Computed values

* Ti2PbBaO6 (space group No. 25), ε_[001] = +1%, uniaxial: r2SCAN (remark: doubtful) hole effective mass mh* harmonically averaged over directions 0.907 m_0